First-principles data

Q: What does GGA-PBEsol give for a barium-for-calcium substitution in CaYPd₄In₂ (space group P6̄m2) (substituted fraction x = 1/4)?
A: The energy of substitution is 0.74 eV.

Q: What does TM give for a carbon-for-oxygen substitution in La₅Sn₃O (space group P6₃/mcm) (substituted fraction x = 1/4) (remark: doubtful: it includes the strain energy of another functional's geometry)?
A: The energy of substitution is 5.62 eV.

Q: What does HSE06 hybrid DFT give for Pd substituting for Co in V3Co (space group Pm-3n) (1 in 8)?
A: The energy of substitution is -0.33 eV.

Task: estimate the GGA-PBEsol result for a rhenium-for-copper substitution in delafossite CuAlO₂ (space group R3̄m) (substituted fraction x = 1/16).
Answer: energy of substitution 3.83 eV

Task: estimate the r²SCAN+SOC result for a lead-for-aluminum substitution (3-fold site) in Hf₂Al₂Si₂C₅ (space group R3m) (substituted fraction x = 1/8) (remark: doubtful: it includes the strain energy of another functional's geometry).
Answer: energy of substitution 5.66 eV

Q: What does GGA-PBEsol give for a substitutional copper impurity (12-fold site) in Cr (space group Pm3̄n) (substituted fraction x = 1/32)?
A: The energy of substitution is 0.67 eV.

Q: What does GGA-PBEsol give for an indium-for-tin substitution (site 1 of 3) in Pb₄Sn₃S₅Se₂ (space group Cm) (substituted fraction x = 1/9)?
A: The energy of substitution is 0.28 eV.

Task: estimate the r²SCAN+rVV10 result for a vanadium-for-molybdenum substitution (site 1 of 3) in Mo₃SnS₇Te (space group P3m1) (substituted fraction x = 1/9).
Answer: energy of substitution -0.13 eV

Task: estimate the AM05 result for Ni substituting for Pt in Pt2B (space group P63/mmc) (1 in 16) (remark: doubtful: it includes the strain energy of another functional's geometry).
Answer: energy of substitution 0.16 eV

Task: estimate the r2SCAN meta-GGA result for Ti substituting for Hf in Hf2Pt9Zn (space group P4/mmm) (1 in 8).
Answer: energy of substitution 0.86 eV

Task: estimate the r2SCAN meta-GGA result for a selenium-for-phosphorus substitution (next to 6 Hf and 3 Os) in HfOsP (space group P31m) (substituted fraction x = 1/9).
Answer: energy of substitution 2.02 eV

Q: What does HSE06 hybrid DFT give for a germanium-for-tin substitution in CaYSn₂ (space group P4/mmm) (substituted fraction x = 1/16)?
A: The energy of substitution is 0.28 eV.

Q: What does GGA-PBEsol give for an indium-for-antimony substitution in Y₅Sb₃ (space group P6₃/mcm) (substituted fraction x = 1/12)?
A: The energy of substitution is 1.43 eV.

Task: estimate the WC result for a tin-for-magnesium substitution in MgAlB₄ (space group P6/mmm) (substituted fraction x = 1/4) (remark: doubtful: it includes the strain energy of another functional's geometry).
Answer: energy of substitution 2.75 eV

Q: What does r2SCAN meta-GGA give for a lithium-for-nickel substitution in rhombohedral LaNiO₃ (substituted fraction x = 1/8)?
A: The energy of substitution is -2.40 eV.

Task: estimate the HSE06 hybrid DFT result for a cadmium-for-indium substitution in MgIn₂Bi (space group P4/mmm) (substituted fraction x = 1/16).
Answer: energy of substitution 0.06 eV

Task: estimate the optB88-vdW result for a manganese-for-chromium substitution in FrCrN₂ (space group Fd3̄m) (substituted fraction x = 1/8) (remark: doubtful: it includes the strain energy of another functional's geometry).
Answer: energy of substitution 0.57 eV

Q: What does r²SCAN+SOC give for Pb substituting for Pd in PdSe2 (space group Pa-3) (1 in 8) (remark: doubtful)?
A: The energy of substitution is 0.75 eV.

Q: What does r²SCAN+SOC give for a gold-for-zinc substitution (site 3 of 5) in Zn₁₅In (space group P6̄m2) (substituted fraction x = 1/45) (remark: doubtful: it includes the strain energy of another functional's geometry)?
A: The energy of substitution is -0.65 eV.

Task: estimate the HSE06 hybrid DFT result for a lithium-for-copper substitution (14-fold site) in Cu₁₇In₂ (space group R3̄m) (substituted fraction x = 1/34).
Answer: energy of substitution -0.49 eV

Task: estimate the GGA-PBEsol result for Ge substituting for In (next to 1 As and 3 Sb) in In3AlAs2Sb2 (space group R3m) (1 in 12) (remark: doubtful).
Answer: energy of substitution 0.57 eV

Task: estimate the DFT-LDA result for P substituting for Sb in Bi3SbS2Te4 (space group Pm) (1 in 4) (remark: doubtful: it includes the strain energy of another functional's geometry).
Answer: energy of substitution 0.86 eV

Q: What does BLYP give for a lead-for-scandium substitution in monoclinic wolframite ScNbO₄ (substituted fraction x = 1/4) (remark: doubtful: it includes the strain energy of another functional's geometry)?
A: The energy of substitution is 8.16 eV.

Q: What does r2SCAN meta-GGA give for an iridium-for-indium substitution in TiAl3-type Pd₃In (substituted fraction x = 1/8)?
A: The energy of substitution is 2.89 eV.

Q: What does vdW-DF-cx give for a gold-for-nickel substitution (14-fold site) in Ni₂Ge (space group P6₃/mmc) (substituted fraction x = 1/24) (remark: doubtful: it includes the strain energy of another functional's geometry)?
A: The energy of substitution is 1.05 eV.

Task: estimate the GGA-PBEsol result for a germanium-for-gallium substitution (9-fold site) in Sr₂Ga₂Al (space group C2/m) (substituted fraction x = 1/12).
Answer: energy of substitution -0.59 eV

Task: estimate the PET-OMat-S (machine-learned potential) result for a zinc-for-iron substitution in D019 Fe₃Sn (substituted fraction x = 1/18).
Answer: energy of substitution 0.43 eV

Task: estimate the MS2 result for a selenium-for-phosphorus substitution in Th₃P₄ (space group I4̄3d) (substituted fraction x = 1/16) (remark: doubtful: it includes the strain energy of another functional's geometry).
Answer: energy of substitution -0.56 eV

Task: estimate the OFR2 result for In substituting for Sn in AuAg2Sn (space group P4/mmm) (1 in 8) (remark: doubtful: it includes the strain energy of another functional's geometry).
Answer: energy of substitution -0.32 eV

Task: estimate the optB88-vdW result for an antimony-for-palladium substitution (site 2 of 2) in Pd₂Al (space group Pnma) (substituted fraction x = 1/16) (remark: doubtful: it includes the strain energy of another functional's geometry).
Answer: energy of substitution 1.66 eV

Q: What does PET-OMat-S (machine-learned potential) give for Sn substituting for Ti (14-fold site) in Ti4GeN2 (space group Cmcm) (1 in 24)?
A: The energy of substitution is 3.56 eV.

Task: estimate the GGA-PBEsol result for a bromine-for-sulfur substitution (site 2 of 2) in Y₄AgSeS₂ (space group P2/m) (substituted fraction x = 1/8).
Answer: energy of substitution 2.17 eV